DFT results

compound & case & theory & E$_{strain}$ [meV/atom] & average in-plane stress (tensile positive) [GPa] \\
\hline
2H-germanium carbide & -2.25% biaxial strain in the (0001) plane & GGA-PBEsol & 19.82 & -12.34 \\